First-principles data

Formula, Space group, Functional, Remark, Strongest IR peak wavenumber [1/cm]
Hf2V2WO12, "Pbcn, No. 60", DFT (r2SCAN), with a line 98% as strong at 764 cm⁻¹, 788